Computed values

PBE0-D3(BJ) gives gaseous [BiCl3]2 a dipole moment μ of 2.42 D, a HOMO energy, E_HOMO of -8.78 eV, a calculated energy difference between the LUMO and the HOMO of 6.07 eV, a zero-point vibrational correction of 17.5 kJ mol⁻¹, a standard molar entropy at 298 K of 542 J/(mol K) and a harmonic wavenumber of the strongest infrared band of 317 cm⁻¹. r2SCAN + T-matrix and Boltzmann transport predicts that C on O's site in wurtzite ZnO (space group P63mc) (neutral, 2 unpaired electrons, 1e20 defects/cm³) (remark: this method missed its lab check; leaves out scattering by the defect's spin or reorientation; the change in the bonds probably reaches beyond the atoms calculated; the longest shear waves are probably too slow) has a mean phonon scattering rate at 0.5 THz due solely to defect-induced IFC changes of 0.18 ns⁻¹ and a mean phonon scattering rate at 1 THz due solely to defect-induced IFC changes of 1.9 ns⁻¹.